DFT results

Calculations on monoclinic TiSiO<sub>4</sub> (titanium orthosilicate) (P2) (-3% uniaxial strain along [001]) with r2SCAN+D3(BJ) yield a total energy per atom referenced to zero strain of 1.868 meV per atom and a uniaxial stress (tension positive) of -1.255 GPa.
With DFT-PBEsol, we obtain for rhombohedral AgFeO<sub>2</sub> (silver ferrite) (R-3m) (+3% uniaxial strain along [1-100]) a N(E) within ~0.2 eV of E<sub>F</sub> of 0.789 states/eV per atom, a mean Fermi velocity ⟨v<sub>F</sub>⟩ of 1.278 10⁵ m/s, a spin polarization P close to the Fermi level of -89.95 %, a maximum local spin moment of 1.026 μ_B, a total energy per atom referenced to zero strain of 2.812 meV per atom and a uniaxial stress (tension positive) of 3.864 GPa.
Calculations on InAgRb<sub>2</sub>Cl<sub>6</sub> double perovskite (on the lattice of Cs2AgInCl6) with DFT-PBEsol yield a mean NN distance of 2.773 Å and a ⟨d⟩ from the Rb site to its 12 NNs of 3.671 Å.
With DFT-PBE, we obtain for trigonal PtZrSSe<sub>3</sub> (P3m1) (remark: doubtful: it includes the strain energy of another functional's geometry) a formation energy per atom of -0.91 eV/atom.
With DFT-PBE, we obtain for orthorhombic SiC (silicon carbide) (Amm2) a calculated energy gap of 0.34 eV. Experimentally, SiC (hexagonal, P63mc) has a band gap of 3.0 eV (293 K).
Calculations on trigonal GaInAsSb (P3m1) (+4.5% shear strain between [0001] and [1-100]) with CHGNet 0.3.0 (machine-learned potential) yield a total energy per atom referenced to zero strain of 0.231 meV per atom and a shearing stress (τ) of 0.080 GPa.
Calculations on TaNb3As2Bi2 (Cm) (-3% biaxial strain in the (010) plane) with PET-OMat-S (machine-learned potential) yield a mean atomic volume of 20.0 Å^3/atom.
Calculations on orthorhombic AlCuPt (Imm2) with PET-OMat-S (machine-learned potential) yield a mean atomic volume of 13.8 Å^3/atom.
Calculations on In2GaAlO6 (P-6m2) (+3% uniaxial strain along [0001]) with DFT-PBE yield an average Poisson strain of -0.814 %.
Calculations on orthorhombic InSe (indium monoselenide) (Pnma) with DFT (LDA) yield a formation energy per atom of -0.39 eV/atom. In the lab, InSe (rhombohedral, R3m) shows a formation enthalpy of -118 kJ/mol (298 K).
With DFT-PBEsol, we obtain for tetragonal PdRh (P4/mmm) (-1.2% uniaxial strain along [110]) an average Poisson strain of 0.448 %.
Calculations on rhombohedral AlGa (R-3m) (-3% biaxial strain in the (0001) plane) with PET-OMAD-S (machine-learned potential) yield a total energy per atom referenced to zero strain of 7.957 meV per atom and a half-trace of the in-plane stress tensor (compression negative) of -2.776 GPa.